{"formula": "CdAg2SiS4", "sg": "Pc", "xc": "r²SCAN+rVV10", "formation energy [eV per atom]": -0.56}